{"formula": "Br1 S1 Sb1", "sg": "Pnma", "case": "lattice parameters and atomic positions from r2SCAN+rVV10", "xc": "r2SCANh", "theoretical lowest direct bandgap [eV]": 2.64, "observed": "optical gap = 2.22 eV (optical absorption)"}
{"formula": "BaEu2ZnO5", "sg": "Pnma", "xc": "PBE0", "theoretical lowest direct bandgap [eV]": 3.93}